{"formula": "H-transfer step from adsorbed Mo(OH) to the Mo(321) surface, Mo(OH)* → MoO* + H*", "xc": "r2SCAN+rVV10//rev-vdW-DF2", "remark": "this method puts whole depositions too far uphill", "reaction energy (each species adsorbed separately) [eV]": -1.26}
{"formula": "added carbon atom in amorphous Ta4N5", "case": "in one cell, at the highest saddle of the easiest endless path, with nearby atoms N 1.45, Ta 2.09, Ta 2.22, Ta 2.25, Ta 2.33 Å away", "xc": "r²SCAN", "remark": "a learned potential made the glass", "Bader charge of C [e]": -0.73, "rough partial volume of C [Å³]": 7.5, "largest displacement of a host atom (one of Ta) [Å]": 0.29}
{"formula": "amorphous In-Ga-Zn oxide (In:Ga:Zn = 5:1:6)", "case": "H atom (neighbours Zn at 1.68 Å (which has 4 O), Zn at 1.99 Å (4 O); nearest O at 2.35 and 2.55 Å) at interstitial H (charge 0; as H on metal; nearest metals Zn at 1.7 Å, Zn at 2.0 Å, Zn at 2.5 Å, In at 2.6 Å and Zn at 3.0 Å)", "xc": "LAK on r2SCAN geometries", "remark": "a learned potential made the glass; the structure isn't a minimum in HSE06; this form is never the stable one in HSE06", "net s spin on the atom (in its PAW sphere) [electrons]": 0.156}
{"formula": "beta-silicon nitride", "case": "Ta in an interstitial position (Ta_i), charge +2, spin 3/2, about S6 symmetry, nucleus: Ta with 6 N at 2.37 Å, part of the defect and with the most spin", "xc": "PBEsol on HSE06 geometries", "net spin on the atom (in its Voronoi cell) [electrons]": 2.119}